As measured, InP (F-43m) has a Young's modulus of 86 GPa. As measured, InP (zincblende, F-43m) has a shear modulus of 36.5 GPa (isotropic polycrystal average).
Task: estimate the r2SCAN result for wurtzite indium phosphide.
Answer: shear modulus μ 34 GPa and E 87 GPa

Q: What does r2SCAN give for Ti2ZnB2 in P4/mbm?
A: The shear modulus μ is 130 GPa and the E is 317 GPa.

Q: What does r2SCAN give for YbMg2As2 in P-3m1?
A: The shear modulus μ is 43.1 GPa and the E is 103 GPa.

Q: What does r2SCAN+U give for distorted infinite-layer CaFeO2?
A: The shear modulus μ is 48 GPa and the E is 126 GPa.

Q: What does PBE give for Sc3OsC4 in Immm?
A: The shear modulus μ is 118.6 GPa and the E is 295 GPa.

Task: estimate the r2SCAN result for ZrCoSi in Pnma.
Answer: shear modulus μ 96 GPa and E 241 GPa

Q: What does r2SCAN give for LuNi in Pnma?
A: The shear modulus μ is 31 GPa and the E is 84 GPa.

Task: estimate the PBE result for Gd2Mg3Au5 in I4/m.
Answer: shear modulus μ 15.5 GPa and E 44 GPa